We ran r²SCAN on U3TiGe5 (space group P6_3/mcm) and found that its mean U Bader volume is 20.9 Å3, its mean Ti Bader volume is 10.9 Å3 and its mean Ge Bader volume is 21.8 Å3.

We ran r²SCAN on Y5In2O (space group Pnma) and found that its mean Y Bader volume is 20.8 Å3, its mean In Bader volume is 43.1 Å3 and its mean O Bader volume is 13.6 Å3.

We ran r²SCAN on Sc6C3S2 (space group C2/m) and found that its mean Sc Bader volume is 11.6 Å3, its mean C Bader volume is 19.4 Å3 and its mean S Bader volume is 25.7 Å3.

We ran r2SCAN+rVV10 on Ag2PbAuCl6 (space group P-1) and found that its mean Ag Bader volume is 20.4 Å3, its mean Pb Bader volume is 24.2 Å3, its mean Au Bader volume is 20.5 Å3 and its mean Cl Bader volume is 28.7 Å3.

We ran r²SCAN on Ag2ScF6 (space group Pnnm) and found that its mean Ag Bader volume is 18.2 Å3, its mean Sc Bader volume is 8.2 Å3 and its mean F Bader volume is 15.8 Å3.

When Ba2MgIrO6 (space group Fm-3m) is calculated with r²SCAN, the mean Ba Bader volume is 20.9 Å3, the mean Mg Bader volume is 4.7 Å3, the mean Ir Bader volume is 10.3 Å3 and the mean O Bader volume is 12.5 Å3.

We ran r²SCAN on Sc2MnGa8 (space group P4/mmm) and found that its mean Sc Bader volume is 11.2 Å3, its mean Mn Bader volume is 13.0 Å3 and its mean Ga Bader volume is 18.6 Å3.

When Bi4NbO8Br (space group Pbcn) is calculated with r²SCAN, the mean Bi Bader volume is 19.3 Å3, the mean Nb Bader volume is 9.1 Å3, the mean O Bader volume is 13.3 Å3 and the mean Br Bader volume is 33.3 Å3.

When MgAgAu6 (space group P-6m2) is calculated with r²SCAN, the mean Mg Bader volume is 5.7 Å3, the mean Ag Bader volume is 15.0 Å3 and the mean Au Bader volume is 19.8 Å3.

We ran r²SCAN on Sr8RhPdAu2 (space group P2/m) and found that its mean Sr Bader volume is 29.3 Å3, its mean Rh Bader volume is 61.2 Å3, its mean Pd Bader volume is 57.5 Å3 and its mean Au Bader volume is 60.1 Å3.

When BaRhGe2 (space group Cmcm) is calculated with r²SCAN, the mean Ba Bader volume is 25.3 Å3, the mean Rh Bader volume is 21.7 Å3 and the mean Ge Bader volume is 22.2 Å3.

When C2H6CsNO4S2 (space group P21/c) is calculated with r2SCAN+rVV10, the mean Cs Bader volume is 35.3 Å3, the mean C Bader volume is 11.1 Å3, the mean O Bader volume is 18.1 Å3, the mean N Bader volume is 16.7 Å3, the mean H Bader volume is 6.3 Å3 and the mean S Bader volume is 5.5 Å3.

We ran r2SCAN+U on CuCo(SO4)2 (space group P21/c) and found that its mean Cu Bader volume is 10.1 Å3, its mean Co Bader volume is 9.2 Å3, its mean S Bader volume is 3.4 Å3 and its mean O Bader volume is 13.9 Å3.

We ran r2SCAN+rVV10 on RbAuI3 (space group C2/m) and found that its mean Rb Bader volume is 31.1 Å3, its mean Au Bader volume is 24.1 Å3 and its mean I Bader volume is 47.0 Å3.

When SrFeIO6 (space group P312) is calculated with r²SCAN, the mean Sr Bader volume is 17.8 Å3, the mean Fe Bader volume is 7.8 Å3, the mean I Bader volume is 8.4 Å3 and the mean O Bader volume is 15.2 Å3.

When La3ZrN4 (space group Cmmm) is calculated with r²SCAN, the mean La Bader volume is 19.4 Å3, the mean Zr Bader volume is 12.5 Å3 and the mean N Bader volume is 15.4 Å3.